Computed values

| Compound | Space group | Method | rms Fermi velocity [10⁵ m/s] | Plasma frequency along the a axis [eV] | Unscreened plasma frequency along b [eV] | Unscreened plasma frequency along c [eV] |
|---|---|---|---|---|---|---|
| KBaBi2O6 | I-42m, tetragonal | DFT-r2SCAN | 10.93 | 3.81 | 3.81 | 3.90 |